PPd5Sn (space group P4/mmm)
functional: r²SCAN
bulk modulus B: 171 GPa

Fe3S4Tl2 (space group Ibam)
functional: r²SCAN
bulk modulus B: 42 GPa

DyNi12B6 (space group R-3m)
functional: r²SCAN
bulk modulus B: 216 GPa

Ge2Nb3Ru3Si (space group P31m)
functional: r²SCAN
bulk modulus B: 225 GPa

S3SrTe (space group P212121)
functional: r2SCAN+rVV10
bulk modulus B: 34 GPa

BBaGaIr2 (space group I4mm)
functional: r²SCAN
bulk modulus B: 82 GPa

NbTa3V8 (space group P3m1)
functional: r²SCAN
bulk modulus B: 207 GPa

Ba2HfO4 (space group Pbam)
functional: r²SCAN
bulk modulus B: 107 GPa

KEu(SO4)2·H2O (space group P21/c)
functional: r²SCAN
bulk modulus B: 31 GPa

Sc2MnRh3 (space group Cmmm)
functional: r²SCAN
bulk modulus B: 157 GPa

Bi2La4SbTe (space group P2/m)
functional: r2SCAN+rVV10
bulk modulus B: 56 GPa

Au2Pd9Zn (space group P4/mmm)
functional: r²SCAN
bulk modulus B: 175 GPa

MgPtTe2 (space group Immm)
functional: r2SCAN+rVV10
bulk modulus B: 30 GPa

ScRhSi2 (space group Pnma)
functional: r²SCAN
bulk modulus B: 150 GPa

La3N3Ni2P2 (space group I4/mmm)
functional: r²SCAN
bulk modulus B: 152 GPa

AlPdSc2 (space group P4/mmm)
functional: r²SCAN
bulk modulus B: 98 GPa

Ga8Zn3 (space group Pm-3m)
functional: r²SCAN
bulk modulus B: 65 GPa

BaSrZnWO6 (space group F-43m)
functional: r²SCAN
bulk modulus B: 148 GPa

In2Mg3Sc4 (space group P-3m1)
functional: r²SCAN
bulk modulus B: 60 GPa

Al4HfNi15 (space group P4/mmm)
functional: r²SCAN
bulk modulus B: 201 GPa

Ba2PPd6Si (space group R-3m)
functional: r²SCAN
bulk modulus B: 101 GPa

F2K2O5P2 (space group C2/c)
functional: r²SCAN
bulk modulus B: 20 GPa

Heusler GeLiPd2
functional: r²SCAN
bulk modulus B: 135 GPa

Ni3ZnB2 (space group C2/m)
functional: r²SCAN
bulk modulus B: 216 GPa